{"compound": "unsupported 2-cation-layer HfO2 (001) slab cleaved from the tetragonal P42/nmc phase", "system": "reference cell for hkl: 3.6 × 3.6 × 5.2 Å, adsorbate loading per face: 2 H2O per 25 Å²", "method": "r²SCAN+rVV10", "remark": "not checked against measurements; it may have no barrier to the lower form; sensitive to the arrangement of H; only metastable", "absolute electrostatic potential energy difference between the vacuum regions on either side of the slab [eV]": 0.49}
{"compound": "M-phase (P21/c) Hf0.5Zr0.5O2 (011) film with 8 layers of metal ions and vacuum on both sides", "system": "layered Hf/Zr ordering, 1 adsorbed HCl per face, 38 Å² surface cell", "method": "r²SCAN on r²SCAN+rVV10 geometries", "remark": "not checked against measurements; sensitive to the arrangement of H", "absolute electrostatic potential energy difference between the vacuum regions on either side of the slab [eV]": 0.09}